crystal  symmetry  case  functional  calculated energy of the lowest unoccupied state relative to the highest occupied state [eV]
rhombohedral Sc<sub>2</sub>In<sub>2</sub>Al<sub>3</sub>N<sub>7</sub>  R3m  Si-for-In substitution (SiIn) (site 2 of 2), 25% Si-doped  vdW-DF-cx  0.000